- ordered Hf₀.₅Zr₀.₅Si (#14), (100) face, 12.2 Å thick: DFT (PBE) work function 4.41 eV
- ordered Cd₀.₅Zn₀.₅Cl₂ (#12): PBE+D3 calculated smallest direct gap 3.842 eV
- ordered Ge₀.₃Si₀.₇ (#8), substitutional P on the Si site (site 6 of 7), 1 out of 21: DFT (PBEsol) (remark: doubtful: the k-points may have missed a band edge, or a crossing of bands) calculated widest gap near the Fermi level 0.453 eV, calculated gap between filled and empty levels 0.000 eV [observed: Ge0.3Si0.7 (alloy, amorphous): optical gap 1.55 eV (film, hydrogenated (a-Si1-xGex:H), glow discharge)]
- Ag, (11-20) film, about 7 Å thick, with Au for the outermost Ag: r2SCAN+D3(BJ) (remark: doubtful: the k-mesh, or the interpolation on it, may be too coarse) density of states within about 0.2 eV of the Fermi level 0.238 states/eV per atom
- NiZn, (110) surface slab, thickness ~8 Å, Pt replacing the outermost Zn atoms: DFT (PBE) calculated band gap 0.00 eV
- Si₃N₄, (0001) surface slab, thickness ~7 Å, As replacing the outermost N atoms: HSE06@PBE ionization potential 5.86 eV
- As2Se3 (P21/c), sheet, 2 layers: HSE06@PBE electron affinity 3.74 eV
- 1T-HfS₂ (#164), 2D slab, 2 monolayers: hybrid DFT (HSE06) electron affinity 4.95 eV
- VS2 (P42/mnm), (100) surface, 11.3 Å film: DFT (PBE) work function 5.70 eV
- Ga₂Al₃P₂As₃ (#44), (100) face, 4.0 Å thick: PBE+D3(BJ) calculated smallest direct gap 1.943 eV
- Al₄TeSeS₂ (#156), substitutional Ge on the Al site (site 1 of 4), 1 out of 16: PBE+D3(BJ) substitution energy 1.60 eV
- 2H-WTe₂, 2D slab, 4 monolayers: rev-vdW-DF2 electron affinity 3.96 eV
- ordered Mg₀.₂Zn₀.₈O (#160), neutral vacant O site (site 1 of 5), 30 atoms per supercell, pure elements as reference: DFT (PBEsol) formation energy 5.41 eV
- In₄Ga₃AlN₈ (#8), neutral vacant N site (site 2 of 8), 32 atoms per supercell: DFT (r2SCAN) (remark: doubtful: the moment doesn't fit the electron count, so bands are partly filled on this k-mesh) net spin moment of the cell 0.834 μB, largest spin moment on one atom 0.080 μB
- Sn2SSe2Te (P3m1), under -1% of biaxial strain in the (0001) plane (on the ordered crystal's own axes): PBE+D3(BJ) lattice constant a 3.816 Å, lattice constant c 12.16 Å
- C (#227), (111) face, 18.5 Å layer with hydrogen surface passivation: DFT-LDA ionization potential 3.67 eV
- Mg3ICl5 (P31m): DFT-LDA (remark: doubtful: it includes the strain energy of another functional's geometry) energy of mixing from MgI2 and MgCl2 in the P-3m1 structure 19.33 meV/atom
- TiNb₂AlC₂ (#156), neutral vacant Nb site (site 1 of 4), 48 atoms per supercell: DFT (PBEsol) density of states within about 0.4 eV of the Fermi level 0.355 states/eV per atom
- ordered Ge₀.₉Si₀.₁ (#119), substitutional Al on the Ge site (site 2 of 5), 1 out of 27: PET-OMat-S (machine-learned potential) substitution energy 0.26 eV
- trigonal Te (#152), neutral Te vacancy, 27 atoms per supercell, pure elements as reference: PBE+rVV10L (remark: doubtful: it includes the strain energy of another functional's geometry) formation energy 0.45 eV [observed: Te (P3121): vacancy formation energy 0.8 eV (single crystal, approximate, from quenched-in acceptor concentration attributed to vacancies, quenching)]
- IrCu₂ (#164), biaxially strained by -1.5% in the (0001) plane ({111} in cubic notation): vdW-DF2 density of states within about 0.4 eV of the Fermi level 0.646 states/eV per atom
- zinc-blende MgO: HSE06@PBE calculated band gap 5.41 eV [observed: MgO (phase not stated): band gap 7.8 eV (bulk value, approximate)]
- Janus SnSSe (#156), 2D slab, 1 monolayer: r2SCAN+rVV10 (remark: doubtful) electron affinity 5.11 eV
- L21 VFe₂Al: DFT (PBEsol) (remark: doubtful) density of states within about 0.2 eV of the Fermi level 0.094 states/eV per atom
- BN (P-6m2), sheet, 3 layers: DFT (PBEsol) electron affinity 1.61 eV [observed: BN (cubic, F-43m): electron affinity -0.3 eV]
- HfZrWN₃ (#44), (010) face, 8.9 Å thick: DFT-LDA density of states within about 0.2 eV of the Fermi level 0.378 states/eV per atom
- SnO₂ (#154): r2SCAN+rVV10 calculated smallest direct gap 2.301 eV [observed: SnO2 (P42/mnm): band gap 3.5 eV (approximate)]
- SnSi₃H, 2D slab: DFT-LDA electron affinity 3.74 eV
- CuPt-type In₀.₅Al₀.₅P, (112̄0) face, 4.0 Å thick: PBE0@PBE ionization potential 6.53 eV
- TaNbWC₃ (#107), (110) face, 8.8 Å thick: DFT-LDA density of states within about 0.2 eV of the Fermi level 0.477 states/eV per atom
- Mg₂AsI (#156), (112̄0) face, 8.2 Å thick: DFT-LDA electron affinity 3.97 eV
- CdMgZn2O4 (Amm2): DFT (PBEsol) longitudinal speed of sound in a polycrystal 5.407 km/s, transverse speed of sound in a polycrystal 2.300 km/s, elastic Debye temperature 325.4 K